## Ga6Al4AsN3P6 in C2
PET-OMAD-S (machine-learned potential) results
aggregate compressional wave velocity VP: 6.517 km/s
polycrystalline transverse sound velocity: 3.637 km/s
Debye temperature derived from elastic moduli: 467.8 K

## Cu4GaFe3S8 in C2
MACE-MPA-0 (machine-learned potential) results
remark: not the ground state
arithmetic mean of the Voigt and Reuss shear moduli: 16.84 GPa
Young's modulus (Voigt–Reuss–Hill average): 45.91 GPa
largest normal-mode wavenumber at the simulation cell's Brillouin-zone center: 323.5 cm⁻¹
VRH Poisson's ratio: 0.363
aggregate compressional wave velocity VP: 4.303 km/s
polycrystalline transverse sound velocity: 1.995 km/s